## CsCl-structured IrAl(110) on both sides of 7.9 O atoms per square nanometre, sequence from the lowest layer up, close-packed atomic rows parallel to each other
RPBE results
remark: the same calculation in r2SCAN missed its lab check; an idealized interface; a lower structure may exist
work of separation (at the weakest cut): 2.12 J/m²

## tetragonal (P42/nmc) ZrO2 with La on 6.25% of the cation sites, Gd on 6.25% of the cation sites and compensating vacancies on 3.12% of the O sites, stress-free, one quasi-random Zr28La2Gd2O62 cell
r2SCAN+rVV10 results
mean Born effective charge of La: 4.24 e
mean Born effective charge of Zr: 5.39 e
mean Born effective charge of Gd: 4.09 e
mean Born effective charge of O: -2.70 e

## W(110) (clean surface), reaction [C2H5O]* + Hf(NEtMe)4 → NEtMe* + [C2H5O]Hf(NEtMe)3 (Hf(NEtMe)4 = tetrakis(ethylmethylamido)hafnium) at a full inhibitor layer of ethanol (bound by EtOH → C2H5O* + ½ H2; 6.7 per nm²), lateral cell area: 1.48 nm²
optB88-vdW//r2SCAN+rVV10 results
remark: not checked against measurements; a structure isn't fully relaxed; an inhibitor lifts off the surface, over an unknown barrier; from a constrained structure, not a true saddle
transition-state energy (relative to the separated reactants): 4.01 eV
activation barrier (from the adsorbed state): 5.01 eV

## HfZrO4 in No. 65, Ta substitutional on Hf
r²SCAN results
remark: the spin is unsure
unpaired electrons (charge +1): 0.0
unpaired electrons (charge 0): 1
unpaired electrons (charge -2): 1
unpaired electrons (charge -3): 0.0
local moment on the Ta atom (charge 0, in its PAW sphere): 0.68 μB
local moment on the Ta atom (charge -2, in its PAW sphere): 0.58 μB

## the gas-phase reaction Al(CH3)3 + SiCl(OSiH3)3 → Al(CH3)2Cl + Si(CH3)(OSiH3)3, second reactant: a molecular model of a chloride; surface modeled: silica
ωB97X-D3(BJ) results
Al-Cl distance (new bond in the first product): 2.11 Å
Al-Cl Mayer bond order (new bond in the first product): 1.14
Hirshfeld charge on the Al in the first product: 0.58 e
Si-C distance (new bond in the second product): 1.84 Å
Si-C Mayer bond order (new bond in the second product): 1.22
Hirshfeld charge on the Si at the reaction site in the second product: 0.57 e

## surface reaction CCHC(C)CHCCHC_ads → CCHC(C)CHC_ads + CHC_ads over Ru(10-11)
r2SCAN+rVV10//rev-vdW-DF2 results
remark: the same calculation in rev-vdW-DF2 missed its lab check
activation barrier from the adsorbed reactant: 0.93 eV

## gas-phase reaction ZnMe(OH) → ZnMe + OH
ωB97M(2)//PBE0-D3(BJ) results
remark: not checked against measurements
bond dissociation enthalpy at 298 K: 434.0 kJ/mol

## amorphous form of InGaZnO4, O atom (bonded to 1 Ga and 3 Zn; 3.35 Å from the defect) at an O vacancy (charge +2; the missing O was bonded to 3 In and 1 Zn; nearest metals In at 2.2 Å, In at 2.4 Å, Zn at 2.5 Å, In at 2.5 Å and Zn at 3.1 Å)
HSE06 on r2SCAN geometries results
remark: such values missed their lab check; a learned potential made the glass
quadrupole coupling C_Q of ¹⁷O: -2.56 MHz